At the GGA-PBE level, the (111) surface of Co (Fm-3m) (16.2 Å film) shows a magnetic moment of 1.7 μB/atom.